Simulation summary

formula	case	theory	remark	result
non-crystalline InGaZnO$_4$ formed by cooling at 3 kelvin per picosecond	O atom (bonded to 1 In and 3 Zn at 1.91 to 2.16 Å), defect-free, quenched sample 4	HSE06 on r2SCAN geometries	such values missed their lab check; a learned potential made the glass	quadrupole coupling C_Q of ¹⁷O 1.91 MHz
amorphous mixed oxide of indium, gallium and zinc in the atomic proportions 1:3:2	O atom (bonded to 2 Ga and 2 Zn; 3.20 Å from the defect) at an O vacancy (charge +2; the missing O was bonded to 1 In, 1 Ga and 1 Zn; nearest metals Zn at 2.4 Å, In at 2.5 Å, Ga at 2.8 Å, Zn at 3.1 Å and Zn at 3.3 Å)	HSE06 on r2SCAN geometries	such values missed their lab check; a learned potential made the glass	quadrupole coupling C_Q of ¹⁷O 2.11 MHz
amorphous mixed oxide of indium, gallium and zinc in the atomic proportions 2:2:1	O atom (bonded to 1 In and 2 Zn; 2.84 Å from the defect) at interstitial H (charge -1; as H on metal; nearest metals In at 1.8 Å, In at 2.1 Å, Ga at 3.3 Å, Zn at 3.4 Å and In at 3.6 Å)	r2SCAN meta-GGA	such values missed their lab check; a learned potential made the glass; usually not the lowest form at this charge	quadrupole coupling C_Q of ¹⁷O 4.53 MHz; field-gradient asymmetry η 0.39
amorphous mixed oxide of indium, gallium and zinc in the atomic proportions 1:1:4	O atom (bonded to 1 In, 1 Ga and 1 Zn; 3.60 Å from the defect) at an O vacancy (charge 0; the missing O was bonded to 1 Ga and 2 Zn; nearest metals Zn at 1.5 Å, Ga at 1.6 Å, Zn at 1.8 Å, Zn at 3.4 Å and In at 3.6 Å)	r2SCAN meta-GGA	such values missed their lab check; a learned potential made the glass	quadrupole coupling C_Q of ¹⁷O 5.12 MHz; field-gradient asymmetry η 0.49
amorphous InZnO_x (In/Zn = 1/3)	O atom (bonded to 1 In and 3 Zn; 3.20 Å from the defect) at an O vacancy holding two H (charge 0; as two H on metals; the missing O was bonded to 3 In and 1 Zn; nearest metals In at 2.1 Å, Zn at 2.1 Å, In at 2.2 Å, In at 2.6 Å and Zn at 2.9 Å)	r2SCAN meta-GGA	such values missed their lab check; a learned potential made the glass	quadrupole coupling C_Q of ¹⁷O 2.20 MHz; field-gradient asymmetry η 0.42
amorphous InGaO_x (In/Ga = 1/1)	O atom (bonded to 2 In and 1 Ga; 2.90 Å from the defect) at an O vacancy holding two H (charge +2; as one H on metal and a hydroxyl; the missing O was bonded to 2 In and 1 Ga; nearest metals Ga at 1.9 Å, In at 2.3 Å, In at 2.3 Å, Ga at 3.6 Å and In at 3.7 Å)	HSE06 on r2SCAN geometries	such values missed their lab check; a learned potential made the glass	quadrupole coupling C_Q of ¹⁷O 5.07 MHz
amorphous mixed oxide of indium, gallium and zinc in the atomic proportions 4:1:1	O atom (bonded to 3 In and 1 Zn; 2.45 Å from the defect) at interstitial H (charge -1; as a hydroxyl; nearest metals Zn at 2.2 Å, In at 2.4 Å, In at 2.6 Å, Ga at 2.7 Å and Zn at 3.2 Å)	r2SCAN meta-GGA	such values missed their lab check; a learned potential made the glass; the structure isn't a minimum in HSE06; metals trap two of the electrons, and in HSE06 such forms are almost never as stable as charge +1; includes a lasting rearrangement of the glass	quadrupole coupling C_Q of ¹⁷O -1.54 MHz; field-gradient asymmetry η 0.48